{"compound": "β-Ga2O3 (C2/m) with substitutional Ta_Ga at a concentration of 1.6×10²¹ cm⁻³ (4.17% of Ga sites)", "system": "periodically repeated neutral dopants, site with 6 O neighbors and point symmetry m, r2SCAN lattice constants of the pristine host, no SOC", "method": "HSE06 on r2SCAN geometries", "remark": "not checked against measurements", "calculated average energy of the spin-majority Ta d gap state, referenced to the valence-band maximum [eV]": 3.65, "calculated Ed,min − EV for the majority-spin Ta d level in the gap [eV]": 3.61, "calculated top of the majority-spin Ta d level in the gap above the valence band edge [eV]": 3.70, "majority-spin in-gap Ta d level occupation [%]": 100, "PDOS weight on Ta of the majority-spin Ta-d in-gap state [%]": 78}